First-principles data

An O atom (bonded to 2 In, 1 Ga and 1 Zn; to 1 In, 1 Ga and 1 Zn without the defect; 2.85 Å from the defect) at interstitial H (charge -1; as H on metal; nearest metals Zn at 1.6 Å, Zn at 1.8 Å, Ga at 3.0 Å, Zn at 3.4 Å and Zn at 3.4 Å) in amorphous InGaZnO4 (cooled at 3 K/ps) was studied in DFT (r2SCAN) (remark: not checked against measurements; a learned potential made the glass; usually not the lowest form at this charge; includes a lasting rearrangement of the glass; without the cell's charged background, about 0.2 eV higher per unit of positive charge; with the core hole its sign may differ), where its initial-state O 1s binding-energy shift (relative to its element's mean in the defect-free film) equals -0.03 eV and its initial-state O 1s binding-energy shift (relative to the same atom without the defect) equals -0.08 eV.